Simulation summary

compound & symmetry & system & method & remark & result \\
\hline
Ag$_{2}$CdS$_{2}$Se$_{2}$Si & Fmm2, No. 42 & - & BEEF-vdW & - & electron band mass 0.13 mₑ \\
YPt6B2 & P6/mmm & - & PBEsol & - & second-order elastic constant C$_{33}$ 432.1 GPa; second-order elastic constant C$_{44}$ 20.72 GPa; ν (Hill average) 0.377 \\
CdCuO$_{4}$V & Cmcm, No. 63 & - & r2SCAN & - & heat of formation -1.79 eV per atom \\
BiIn$_{4}$Sb$_{3}$ & P$\bar{4}$3m, No. 215 & +0.8% uniaxial strain parallel to [001] & optB88-vdW & - & elastic strain energy 0.169 meV/atom; uniaxial stress σ (positive in tension) 0.205 GPa \\
Rh2AgIn3 & P4/mmm & - & PBEsol & without LO-TO splitting & highest phonon wavenumber at q = 0 (without LO–TO splitting) 179 cm-1 \\
Cl$_{6}$LiRbSn & P312, No. 149 & ε$_{biax}$ = +1.6% in the (0001) plane, all other strains zero & DD-r²SCANH & - & calculated smallest direct gap 6.793 eV \\
CN$_{2}$Ta$_{2}$V$_{4}$ & C2, No. 5 & at the lattice parameters of Ta$_{2}$Nb$_{4}$CN$_{2}$ & PBEsol & - & DOS within ~0.2 eV of E$_{F}$ 0.614 states/eV per atom \\
InLaPd$_{2}$ & R$\bar{3}$m, No. 166 & - & HSE06 & - & B$_{0}$ 78 GPa \\
K$_{4}$O$_{6}$SSe & P3m1, No. 156 & ε$_{biax}$ = -2% in the (0001) plane & HISS & - & calculated band gap 6.46 eV \\
BaO$_{3}$ & Aea2, No. 41 & at a pressure of 7.5 GPa & AM05 & - & calculated band gap 2.78 eV \\
monoclinic zirconia & P2$_{1}$/c, No. 14 & -3.6% strain along [010], no Poisson relaxation & PET-OMat-S (machine-learned potential) & - & elastic strain energy 15.46 meV/atom; uniaxial stress σ (positive in tension) -11.31 GPa \\
C11b PdTi$_{2}$ & - & ε$_{biax}$ = +1.5% in the (110) plane & HSE06 & - & minimum optical phonon frequency ω$_{min}$ at the Γ point (imaginary modes negative) 137.6 cm-1 \\